Calculated properties

At the r2SCAN level, Fe3Co2 (R-3m, no. 166) shows a maximum local magnetic moment of 3.00 Bohr magnetons, a Js of 2.47 T, a magnitude of the spin polarization at the Fermi level of 38 % and a min(E_non-FM) − EFM of 231 meV per magnetic atom. In the lab, Co0.4Fe0.6 (alloy) shows a saturation magnetisation of 2.43 T (film, electrodeposited with boron reducer, annealed at 200 C).
At the r2SCAN level, In2Cr6Se5S7 (Imm2) shows a maximum local magnetic moment of 2.81 Bohr magnetons.
According to r2SCAN, Na13Ca2U2P3 (P-3m1, no. 164) has a maximum local magnetic moment of 2.16 Bohr magnetons, a Js of 0.00 T, a magnitude of the spin polarization at the Fermi level of 0.0 % and a min(E_non-FM) − EFM of -24 meV per magnetic atom.
According to r2SCAN, KCuGaF6 (P-421m, no. 113) has a maximum local magnetic moment of 0.72 Bohr magnetons, a Js of 0.00 T and a min(E_non-FM) − EFM of -118 meV per magnetic atom.
According to r2SCAN, La3MnSi6 (Cmcm) has a maximum local magnetic moment of 3.56 Bohr magnetons, a Js of 0.00 T, a magnitude of the spin polarization at the Fermi level of 0.0 % and a min(E_non-FM) − EFM of -65 meV per magnetic atom.
At the r2SCAN level, LaCo4Ni5Zn4 (I4/mcm, no. 140) (remark: the magnetic order is undecided) shows a maximum local magnetic moment of 1.80 Bohr magnetons, a Js of 0.47 T, a magnitude of the spin polarization at the Fermi level of 47 % and a min(E_non-FM) − EFM of 2.1 meV per magnetic atom.
According to r2SCAN, Gd3Sn (Pm-3m, no. 221) has a maximum local magnetic moment of 7.64 Bohr magnetons, a Js of 2.39 T, a magnitude of the spin polarization at the Fermi level of 46 % and a min(E_non-FM) − EFM of 50.5 meV per magnetic atom.
According to PBE, YCoH3 (Cmcm, no. 63) has a maximum local magnetic moment of 0.59 Bohr magnetons, a Js of 0.00 T and a min(E_non-FM) − EFM of -33 meV per magnetic atom.
According to r2SCAN+U+rVV10, Mn2O(SeO3)2 (Cm) has a maximum local magnetic moment of 3.05 Bohr magnetons, a Js of 0.00 T and a min(E_non-FM) − EFM of -60.5 meV per magnetic atom.
At the r2SCAN level, Th3PaO8 (I4/mmm, no. 139) (remark: the magnetic order is undecided) shows a maximum local magnetic moment of 0.76 Bohr magnetons, a Js of 0.07 T and a min(E_non-FM) − EFM of 0.0 meV per magnetic atom.
According to r2SCAN, ordered Ta0.5Nb1.5FeB2 (Amm2, no. 38) has a maximum local magnetic moment of 2.30 Bohr magnetons, a Js of 0.00 T, a magnitude of the spin polarization at the Fermi level of 0.0 % and a min(E_non-FM) − EFM of -52 meV per magnetic atom.
At the r2SCAN+U level, K5Ni2F12 (R-3m) (remark: the magnetic order is undecided) shows a maximum local magnetic moment of 0.59 Bohr magnetons, a Js of 0.04 T, a magnitude of the spin polarization at the Fermi level of 100 % and a min(E_non-FM) − EFM of 1 meV per magnetic atom.